First-principles data

Formula & Space group & System & Method & Ionization potential [eV] \\
\hline
Al$_{4}$PAs$_{2}$Sb & P3m1 & (11$\bar{2}$0)-oriented surface, 8.2 Å film & vdW-DF-cx & 5.09 \\
TiVO$_{4}$ (titanium vanadium oxide) & P$\bar{4}$2$_{1}$m & (100)-oriented surface, 9.1 Å film & DFT-r2SCAN & 5.83 \\